Compound  Symmetry  Case  Functional  E_strained − E_unstrained [meV/atom]  Uniaxial normal stress (compression negative) [GPa]
MgIn2HfO6  P-3m1  +0.75% uniaxial strain along [11-20]  PBEsol  0.233  0.910